DFT results

[DFT-r2SCAN] amorphous InGaZnO4 (cooled at 270 K/ps), O atom (bonded to 1 In, 1 Ga and 2 Zn; 3.92 Å from the defect) at an O vacancy holding one H (charge +1; as H on metal; the missing O was bonded to 2 In, 1 Ga and 1 Zn; nearest metals In at 2.0 Å, Zn at 2.2 Å, In at 2.8 Å, Ga at 3.3 Å and Ga at 3.5 Å) (remark: not checked against measurements; a learned potential made the glass; includes a lasting rearrangement of the glass; without the cell's charged background, about 0.2 eV higher per unit of positive charge; with the core hole its sign may differ): ΔEB(O 1s, initial state) with respect to the pristine-film O average = -0.26 eV, initial-state oxygen 1s core-electron binding energy minus that of the same atom without the defect = 0.01 eV
[DFT-r2SCAN] amorphous indium zinc oxide with an atomic In:Zn ratio of 2:1, O atom (bonded to 1 In and 3 Zn; 3.47 Å from the defect) at interstitial H (charge -1; as a hydroxyl; nearest metals Zn at 2.2 Å, In at 2.6 Å, Zn at 2.9 Å, In at 3.1 Å and In at 3.1 Å) (remark: not checked against measurements; a learned potential made the glass; the structure isn't a minimum in HSE06; it may ionize in a larger cell; metals trap two of the electrons, and in HSE06 such forms are almost never as stable as charge +1; includes a lasting rearrangement of the glass; without the cell's charged background, about 0.2 eV higher per unit of positive charge; with the core hole its sign may differ): ΔEB(O 1s, initial state) with respect to the pristine-film O average = -0.35 eV, initial-state oxygen 1s core-electron binding energy minus that of the same atom without the defect = 0.10 eV